Calculations on the (011) surface of Li2RuTaO6 in Pc with r2SCAN yield a surface energy of 1.12 J/m2.
Calculations on the (101) surface of Pd3Se in Cmcm with r2SCAN yield a surface energy of 0.90 J/m2.
With r²SCAN+U, we obtain for MnInF₅ in No. 55 a volume of 14.9 Å³/atom.
Calculations on the Y₂Mn₃Al(011̄5) surface in No. 166 with r2SCAN yield a surface energy of 1.33 J/m2.
Calculations on Y2BeAl2O7 in P-421m with r2SCAN yield a formation energy of -3.44 eV/atom.
Calculations on MnFe2S4 in Pmn21 with r2SCAN yield a formation energy of -0.67 eV/atom.
With vdW-DF-cx, we obtain for V₂MoSe₆ in No. 194 a volume of 19.6 Å³/atom.
Calculations on Co3Sn3As4 in C2/c with r²SCAN+rVV10 yield a net magnetic moment of 0.00 μB/atom.
Calculations on Y2HfSi in I4/mmm with r2SCAN yield a net magnetic moment of 0.00 μB/atom.
With r2SCAN, we obtain for Be₄Si₂BPN₈ in No. 1 a net magnetic moment of 0.00 μB/atom.
Calculations on YTaF₈ in No. 14 with r²SCAN+rVV10 yield a calculated band gap of 5.91 eV.
With r2SCAN, we obtain for Cd7Cr22S40 in C2 a density of 4.05 g/cm³, an energy above competing phases of 30 meV/atom and a cohesive energy of 3.93 eV/atom.